{"formula": "4H-silicon carbide", "case": "Si-site vanadium next to Si-site Mg, 4H polytype, charge -1, Cs symmetry, local vibrational mode: the 2nd highest of 5, mostly of atoms other than the defect's Mg, in a phonon gap", "xc": "r²SCAN", "remark": "its lab check passed, but had no case like this; the structure may be metastable in r2SCAN", "change in harmonic vibrational wavenumber when magnesium-26 replaces magnesium-24 in the defect center [cm-1]": -0.6}